Computed values

A pair made of the F interstitial and F replacing O in InGaZnO4 [P2/m, no. 10] (ordered cation distribution, stable (not metastable) configuration for each charge state) was studied in HSE06 (remark: the supercell may bias an open shell's anisotropy; not checked against measurements), where its slope of the formation energy with tensile biaxial strain in the (001) plane (charge +1, Fermi level at the valence band top) equals -151 meV/% and its slope of the formation energy with tensile strain under uniaxial stress along [100] (charge +1, Fermi level at the valence band top) equals -40 meV/%.

W replacing Hf in m-HfO2 (lowest-energy configuration for each charge state) was studied in DD-r2SCAN (remark: the supercell may bias an open shell's anisotropy; not checked against measurements), where its slope of the formation energy with tensile biaxial strain in the (001) plane (charge +1, Fermi level at the valence band top) equals 119 meV/% and its slope of the formation energy with tensile strain under uniaxial stress along [100] (charge +1, Fermi level at the valence band top) equals 70 meV/%.

Within DD-r2SCAN, F on O's site next to interstitial F in monoclinic ZrO2 [P21/c] (in its lowest form at each charge) (remark: the supercell may bias an open shell's anisotropy; not checked against measurements) is found to have a slope of the formation energy with tensile biaxial strain in the (001) plane (charge +1, Fermi level at the valence band top) of 52 meV/% and a slope of the formation energy with tensile strain under uniaxial stress along [100] (charge +1, Fermi level at the valence band top) of 28 meV/%.

Within HSEsol, Y replacing In in bixbyite In2O3 [Ia-3, no. 206] (lowest-energy configuration for each charge state) (remark: the supercell may bias an open shell's anisotropy; not checked against measurements) is found to have a slope of the formation energy with tensile biaxial strain in the (001) plane (charge +1, Fermi level at the valence band top, minimum over orientations) of -102 meV/%, a slope of the formation energy with tensile biaxial strain in the (001) plane (charge +1, Fermi level at the valence band top, maximum over orientations) of -2 meV/%, a slope of the formation energy with tensile strain under uniaxial stress along [110] (charge +1, Fermi level at the valence band top, minimum over orientations) of -39 meV/% and a slope of the formation energy with tensile strain under uniaxial stress along [110] (charge +1, Fermi level at the valence band top, maximum over orientations) of 38 meV/%.

Within HSE06, the Ni interstitial in alpha-Al2O3 [R-3c, no. 167] (lowest-energy configuration for each charge state) (remark: the supercell may bias an open shell's anisotropy; not checked against measurements) is found to have a slope of the formation energy with tensile biaxial strain in the (001) plane (charge +1, Fermi level at the valence band top) of -92 meV/%, a slope of the formation energy with tensile strain under uniaxial stress along [100] (charge +1, Fermi level at the valence band top, minimum over orientations) of -56 meV/% and a slope of the formation energy with tensile strain under uniaxial stress along [100] (charge +1, Fermi level at the valence band top, maximum over orientations) of -18 meV/%.

Fe replacing Ga in beta-Ga2O3 [C2/m, no. 12] (lowest-energy configuration for each charge state) was studied in HSE06 (remark: the supercell may bias an open shell's anisotropy; not checked against measurements), where its slope of the formation energy with tensile biaxial strain in the (001) plane (charge 0) equals -29 meV/% and its slope of the formation energy with tensile strain under uniaxial stress along [100] (charge 0) equals -8 meV/%.

Al replacing Si in alpha-quartz SiO2 (lowest-energy configuration for each charge state) was studied in HSE06 (remark: the supercell may bias an open shell's anisotropy; not checked against measurements), where its slope of the formation energy with tensile biaxial strain in the (001) plane (charge 0) equals -39 meV/%, its slope of the formation energy with tensile strain under uniaxial stress along [100] (charge 0, minimum over orientations) equals -24 meV/% and its slope of the formation energy with tensile strain under uniaxial stress along [100] (charge 0, maximum over orientations) equals -10 meV/%.

A pair made of a missing Mg atom and Na replacing Mg in rocksalt MgO (lowest-energy configuration for each charge state) was studied in HSE06 (remark: the supercell may bias an open shell's anisotropy; not checked against measurements), where its slope of the formation energy with tensile biaxial strain in the (001) plane (charge -1, Fermi level at the valence band top, minimum over orientations) equals -121 meV/%, its slope of the formation energy with tensile biaxial strain in the (001) plane (charge -1, Fermi level at the valence band top, maximum over orientations) equals -101 meV/%, its slope of the formation energy with tensile strain under uniaxial stress along [110] (charge -1, Fermi level at the valence band top, minimum over orientations) equals -63 meV/% and its slope of the formation energy with tensile strain under uniaxial stress along [110] (charge -1, Fermi level at the valence band top, maximum over orientations) equals -33 meV/%.

Pd replacing Si in beta-Si3N4 (lowest-energy configuration for each charge state) was studied in HSE06 (remark: the spin is unsure; the supercell may bias an open shell's anisotropy; not checked against measurements), where its slope of the formation energy with tensile biaxial strain in the (001) plane (charge 0) equals -155 meV/%, its slope of the formation energy with tensile strain under uniaxial stress along [100] (charge 0, minimum over orientations) equals -133 meV/% and its slope of the formation energy with tensile strain under uniaxial stress along [100] (charge 0, maximum over orientations) equals 12 meV/%.